{"compound": "MgSc2Fe", "space_group": "P4/mmm", "method": "HSE12s", "ν (Hill average)": 0.164, "speed of sound (longitudinal, polycrystalline) [km s⁻¹]": 6.557, "S-wave velocity of the polycrystalline material [km s⁻¹]": 4.158, "Debye temperature from elastic constants [K]": 506.7}